We ran a learned potential, quasi-harmonic to first order, on a structure that the potential relaxed and DFT didn't on Hf4TaN4 in I4/m and found that its thermal expansion coefficient along the c axis at room temperature from a machine-learned potential is 5.0 ppm/°C.